DFT results

Calculations on K₂Te₄TlV [I-42m] with r2SCAN+rVV10 yield an in-plane (ab) hole effective mass of 0.77 m_0 and an effective mass of holes in the c direction of 1.1 m_0.
With r2SCAN+rVV10, we obtain for CuKMnTe₃ [P2₁/m] a copper site moment of -0.04 Bohr magnetons and a manganese site moment of 3.79 Bohr magnetons.
With r²SCAN, we obtain for Ni4PdSe8 [C2/m] an ε_2^inter(3 eV) of 7.5 and an ε_2^inter(5 eV) of 4.1.
Calculations on Ag₄HfSc₅ [P4/mmm] with r²SCAN yield a Bader volume averaged over Sc sites of 12.5 Å³, a Bader volume averaged over Hf sites of 32.9 Å³ and a Bader volume averaged over Ag sites of 27.5 Å³.
Calculations on O₁₂ThV₄ [I4₁/acd] with r²SCAN yield a minimum V–O interatomic distance of 1.64 Å and a minimum Th–O interatomic distance of 2.39 Å.
Calculations on CsTlNbBr6 [C2/c] with r2SCAN+rVV10 yield a ΔE_f of -1.22 eV/atom.
Calculations on ordered Hf₀.₂₅Zr₀.₇₅C [Pm-3m] with r²SCAN yield a mean Bader charge on hafnium atoms of 2.05 e, a mean Bader charge on zirconium atoms of 2.00 e and a mean Bader charge on carbon atoms of -2.02 e.
Calculations on LaCuGa6 [P4/mmm] with r²SCAN yield a ΔE_f of -0.43 eV/atom.
With HSE, we obtain for BaCeCl₆Na [P-31c] a theoretical energy band gap of 4.84 eV.
Calculations on Li2HgGeO4 [I-42m] with r2SCAN shifted to the HSE06 gap yield a theoretical optical absorption onset relative to E_g of 0.57 eV, a direct absorption onset at α = 10 μm⁻¹ of 3.73 eV, a linear absorption coefficient (direct transitions, 589 nm) of 0.00 per μm and an ideal solar cell efficiency for a 0.5 μm thick absorber with direct absorption only of 2.6 %.
With r2SCAN+U, we obtain for FeO₆SbZn₂ [P2₁/m] a conduction-band effective mass at 6° from [101] of 0.33 m_0, an effective mass of electrons along the crystallographic b axis of 0.34 m_0 and a conduction-band effective mass at 7° from [10−1] of 0.36 m_0.
With r²SCAN, we obtain for Bi₃LiO₁₂Ra₄ [Im-3m] a ΔE_f of -1.95 eV/atom.
Calculations on C₂₀H₂₂N₂O [P1] with r2SCAN+rVV10 yield a minimum H–N interatomic distance of 1.02 Å, a minimum C–H interatomic distance of 1.08 Å, a minimum C–O interatomic distance of 1.25 Å, a minimum C–N interatomic distance of 1.34 Å and a smallest carbon–carbon separation d_min of 1.37 Å.
With r²SCAN, we obtain for Cs3B6H12Se4Br [P63mc] a rigidity modulus of 8.0 GPa, an E-modulus of 19.8 GPa, a negative ratio of transverse to axial strain of 0.24, a mass density of 3.27 g/cm³, a bulk modulus of 12.5 GPa and a Ranganathan–Ostoja-Starzewski anisotropy index of 0.03.
Calculations on Ca₆InMg [I4/mmm] with r²SCAN yield an unscreened Drude plasma frequency ħω_p of 3.65 eV, a minimum unscreened plasma energy over polarizations of 3.31 eV, an energy of the lowest-lying plasmon of 9.45 eV, a plasmonic figure of merit −ε′/ε″ at 633 nm of 1.8, a solar absorptance of an opaque sample of 30 % and a luminous transmittance T_lum for a 10 nm thin film of 59 %.
With r2SCAN+rVV10, we obtain for BiBr₆LiMg [P-31c] a mean atomic volume of 28.3 Å^3/atom.
With r2SCAN+rVV10, we obtain for C₁₁H₁₆BrN [P2₁] a theoretical minimum direct band gap of 4.16 eV.
Calculations on F₅O₃V₄ [Cm] with r2SCAN+U yield a minimum V–O interatomic distance of 1.89 Å and a minimum V–F interatomic distance of 2.03 Å.
With r2SCAN+U+rVV10, we obtain for MnBr₂·4H₂O [P2₁/c] a m_h* along b of 25 m_0.
Calculations on AuBr₂Li [R-3m] with r2SCAN+rVV10 yield a ΔE_f of -0.85 eV/atom.
Calculations on chalcopyrite As₂SnZn [I-42d] with r2SCAN+rVV10 yield a band center ε_4s − E_VBM of occupied As states of -10.96 eV, an As 4p PDOS per atom integrated over occupied states of 4.0 and a band center ε_4p − E_VBM of occupied As states of -2.90 eV.
With r²SCAN, we obtain for AuPd₂Sc₅ [I4/mcm] a bare plasma frequency ω_pl of 1.90 eV, an rms Fermi velocity ⟨v_F²⟩^(1/2) of 1.89 ×10⁵ m/s, a ρλ of 28.3 ×10⁻¹⁶ Ω m², a minimum plasma frequency of 1.74 eV, a maximum plasma energy ħω_p of 2.19 eV and a resistivity–mean free path product along the best axis of 24.1 ×10⁻¹⁶ Ω m².
Calculations on Sr2Au6ZnSi [R-3m] with r²SCAN yield an Au 5d PDOS per atom integrated over occupied states of 9.8, a centre of gravity of the occupied Au 5d states with respect to the Fermi energy of -4.86 eV, a Zn 3d PDOS per atom integrated over occupied states of 10, a centre of gravity of the occupied Zn 3d states with respect to the Fermi energy of -7.65 eV, a Si 3p PDOS per atom integrated over occupied states of 3.4 and a centre of gravity of the occupied Si 3p states with respect to the Fermi energy of -4.35 eV.
With r²SCAN, we obtain for N₂SSbSc₄ [P-6m2] a bare plasma frequency ω_pl of 3.83 eV, an rms Fermi velocity ⟨v_F²⟩^(1/2) of 4.00 ×10⁵ m/s, a ρλ of 14.6 ×10⁻¹⁶ Ω m², a minimum plasma frequency of 1.76 eV, a maximum plasma energy ħω_p of 4.52 eV and a resistivity–mean free path product along the best axis of 10.8 ×10⁻¹⁶ Ω m².
With r²SCAN, we obtain for Sr4Pd5ZnP6 [Immm] a smallest phosphorus–phosphorus separation d_min of 2.26 Å, a minimum Pd–P interatomic distance of 2.39 Å, a minimum Zn–P interatomic distance of 2.60 Å and a minimum Sr–P interatomic distance of 3.15 Å.
With HSE, we obtain for C₁₇H₁₅BrO [C2] a theoretical minimum direct band gap of 4.82 eV and a theoretical SOC-corrected band gap of 4.81 eV.
Calculations on Ga₈Pd₃Sr₃ [C2/m] with r²SCAN yield a mean Bader charge on strontium atoms of 1.32 e, a mean Bader charge on palladium atoms of -0.93 e and a mean Bader charge on gallium atoms of -0.15 e.
Calculations on Mg2RhAg [Fm-3m] with r²SCAN yield an ε_1 at 633 nm of -9.8 and an imaginary part of the dielectric function at 633 nm of 10.
With r²SCAN, we obtain for AgO₄SrV [P2₁/m] (remark: elastically unstable) a mass density of 4.91 g/cm³.
With r²SCAN, we obtain for Sr3MnN4 [P1] a mean Bader charge on strontium atoms of 1.46 e, a mean Bader charge on manganese atoms of 1.54 e and a mean Bader charge on nitrogen atoms of -1.48 e.
Calculations on Ba₃GaO₉Pu₂ [P3] with r2SCAN+U yield a ΔE_f of -3.07 eV/atom.
Calculations on NbNiSe₂ [P2₁/c] with r2SCAN+rVV10 yield a (ρλ)_max (worst transport axis) of 118 ×10⁻¹⁶ Ω m².